Crystal	System	Theory	Remark	Quadrupole coupling C_Q of ¹⁷O [MHz]
amorphous InGaZnO<sub>4</sub> (a-InGaZnO<sub>4</sub>)	O atom (bonded to 2 In and 1 Ga; to 1 In, 1 Ga and 1 Zn without the defect; 2.58 Å from the defect) at interstitial H (charge -1; as H on metal; nearest metals In at 1.9 Å, Ga at 2.0 Å, Zn at 2.6 Å, Ga at 3.1 Å and Zn at 3.4 Å)	LAK on r2SCAN geometries	such values missed their lab check; a learned potential made the glass; usually not the lowest form at this charge	4.68